DFT results

compound; symmetry; functional; remark; result
Zr2S3Se; C2/m, monoclinic; r2SCAN+D3(BJ); -; minimum optical phonon frequency ω_min at the Γ point (imaginary modes negative) 49.76 cm⁻¹
Ru2CuAl3; P4/mmm, tetragonal; r²SCAN; -; enthalpy of formation -0.6 eV per atom
Rh3CoGa2; P-3m1, trigonal; optB88-vdW+SOC; -; net spin moment 0.4 μ_B/atom
Sr4SnSe5; R-3m, rhombohedral; PBEsol; -; "minimum optical phonon frequency ω_min at the Γ point (imaginary modes negative) 40.45 cm⁻¹; mean electronic dielectric constant ε∞ 6.855; orientationally averaged refractive index in the long-wavelength limit 2.618"
Ag2ZnSnS4; Pc; N12; -; volume 23 Å³/atom
Mg2LaZnHg; Cmcm; r²SCAN; -; enthalpy of formation -0.3 eV per atom
Ta2WMo; Fm-3m, cubic; PBEsol; doubtful: two programs disagree under PBEsol; intrinsic resistivity at 300 K 5 μΩ·cm
GaZrN2; C2/m, monoclinic; HSE06; -; D(E) averaged from about 0.4 eV below to about 0.4 eV above EF 0.204 states/eV per atom